Crystal, Case, Functional, Remark, Activation energy E_a (reference: reactants adsorbed separately) [eV]
the reaction Ru(cymene)(chd)* + O* → Ru(cyclo[C(CH(CH2)(CH3))CHCHC(CH3)CHCH])(chd)* + OH* on Ru(10-15), "chd: 1,3-cyclohexadiene, cymene: p-cymene", RPBE//rev-vdW-DF2, "close to its periodic image, so may depend on the cell's size; the barrier may be far too high, as the path may not begin at the reactant's lowest pose", 2.30
elementary step CH2CCH2* + O* → CH2CCH* + OH* on Mo(111), -, r2SCAN+rVV10//rev-vdW-DF2, the same calculation in rev-vdW-DF2 missed its lab check, 1.08